{"formula": "non-crystalline SiO2 with 4.1 surface OH groups per square nanometer", "case": "reaction O-H* + Ru(EtCp)2 → O-Ru(EtCp)* + EtCpH (Ru(EtCp)2 = bis(ethylcyclopentadienyl)ruthenium) at a full inhibitor layer of (diethylamino)trimethylsilane (bound by SiMe3(NEt2) + H* → SiC3H9* + C4H11N; 2.8 per nm²), surface cell area 1.45 nm², p = 10 Pa", "xc": "transition-state theory on rev-vdW-DF2//r2SCAN+rVV10", "remark": "not checked against measurements; from a constrained structure, not a true saddle; one patch of a glass that a learned potential made; the final products' energy is unknown; the slab has a lower form; with estimated vibrations", "log10 of the site-normalised net rate (s⁻¹) at 150 °C, parallel reactions not considered": -63.9, "log10 of the site-normalised net rate (s⁻¹) at 250 °C, parallel reactions not considered": -52.3, "log10 of the site-normalised net rate (s⁻¹) at 350 °C, parallel reactions not considered": -44.4}